ZrHfCN (R3m), Ti atom occupying a Zr lattice site (Ti_Zr), 1 in 7
functional: vdW-DF-cx
remark: doubtful: it includes the strain energy of another functional's geometry
substitution energy: 0.40 eV

Sn3Ge4SeTe6 (Cm), Ga substituting for Ge (site 1 of 4), 1 in 12
functional: rev-vdW-DF2
remark: doubtful: it includes the strain energy of another functional's geometry
substitution energy: 0.04 eV